a-Ta₂O₅–TeO₂ (29 mol% Ta₂O₅, 71 mol% TeO₂) by r²SCAN+rVV10 (remark: a learned potential made the glass) => constant-volume specific heat (harmonic approximation, 500 K) 0.382 J g⁻¹ K⁻¹, constant-volume specific heat (harmonic approximation, 600 K) 0.395 J g⁻¹ K⁻¹